{"compound": "CdC2O2N2H6I2", "space_group": "P-1", "system": "holes", "method": "HSE06 + spin-orbit coupling", "600 K Seebeck coefficient when doped to 1e+18 carriers per cubic centimeter [μV/K]": 682, "600 K Seebeck coefficient when doped to 1e+19 carriers per cubic centimeter [μV/K]": 483, "600 K Seebeck coefficient when doped to 1e+20 carriers per cubic centimeter [μV/K]": 283, "600 K Seebeck coefficient when doped to 1e+21 carriers per cubic centimeter [μV/K]": 70}
{"compound": "orthorhombic HgCd2Se2S", "space_group": "#36", "system": "holes", "method": "HSE06 + spin-orbit coupling", "600 K Seebeck coefficient when doped to 1e+18 carriers per cubic centimeter [μV/K]": 608, "600 K Seebeck coefficient when doped to 1e+19 carriers per cubic centimeter [μV/K]": 411, "600 K Seebeck coefficient when doped to 1e+20 carriers per cubic centimeter [μV/K]": 224, "600 K Seebeck coefficient when doped to 1e+21 carriers per cubic centimeter [μV/K]": 94}
{"compound": "monoclinic SeS2", "space_group": "#5", "system": "holes", "method": "r2SCAN + spin-orbit coupling", "600 K Seebeck coefficient when doped to 1e+18 carriers per cubic centimeter [μV/K]": 643, "600 K Seebeck coefficient when doped to 1e+19 carriers per cubic centimeter [μV/K]": 445, "600 K Seebeck coefficient when doped to 1e+20 carriers per cubic centimeter [μV/K]": 252, "600 K Seebeck coefficient when doped to 1e+21 carriers per cubic centimeter [μV/K]": 99}
{"compound": "orthorhombic Bi2O2S", "space_group": "#58", "system": "electrons", "method": "HSE06 + spin-orbit coupling", "600 K Seebeck coefficient when doped to 1e+18 carriers per cubic centimeter [μV/K]": -406, "600 K Seebeck coefficient when doped to 1e+19 carriers per cubic centimeter [μV/K]": -216, "600 K Seebeck coefficient when doped to 1e+20 carriers per cubic centimeter [μV/K]": -78}
{"compound": "rhombohedral Ag3WO3F3", "space_group": "#146", "system": "holes", "method": "HSE06 + spin-orbit coupling", "600 K Seebeck coefficient when doped to 1e+18 carriers per cubic centimeter [μV/K]": 778, "600 K Seebeck coefficient when doped to 1e+19 carriers per cubic centimeter [μV/K]": 579, "600 K Seebeck coefficient when doped to 1e+20 carriers per cubic centimeter [μV/K]": 381, "600 K Seebeck coefficient when doped to 1e+21 carriers per cubic centimeter [μV/K]": 185}
{"compound": "RbZnBP2O8", "space_group": "P-1", "system": "holes", "method": "r2SCAN + spin-orbit coupling", "remark": "The holes are so heavy that they may hop rather than move in bands, which the calculation assumes", "600 K Seebeck coefficient when doped to 1e+18 carriers per cubic centimeter [μV/K]": 845, "600 K Seebeck coefficient when doped to 1e+19 carriers per cubic centimeter [μV/K]": 647, "600 K Seebeck coefficient when doped to 1e+20 carriers per cubic centimeter [μV/K]": 448, "600 K Seebeck coefficient when doped to 1e+21 carriers per cubic centimeter [μV/K]": 250}
{"compound": "KZnB3O6", "space_group": "P-1", "system": "electrons", "method": "r2SCAN + spin-orbit coupling", "600 K Seebeck coefficient when doped to 1e+18 carriers per cubic centimeter [μV/K]": -516, "600 K Seebeck coefficient when doped to 1e+19 carriers per cubic centimeter [μV/K]": -320, "600 K Seebeck coefficient when doped to 1e+20 carriers per cubic centimeter [μV/K]": -141}
{"compound": "orthorhombic KAl(BH4)4", "space_group": "#70", "system": "electrons", "method": "r2SCAN + spin-orbit coupling", "600 K Seebeck coefficient when doped to 1e+18 carriers per cubic centimeter [μV/K]": -714, "600 K Seebeck coefficient when doped to 1e+19 carriers per cubic centimeter [μV/K]": -516, "600 K Seebeck coefficient when doped to 1e+20 carriers per cubic centimeter [μV/K]": -320, "600 K Seebeck coefficient when doped to 1e+21 carriers per cubic centimeter [μV/K]": -136}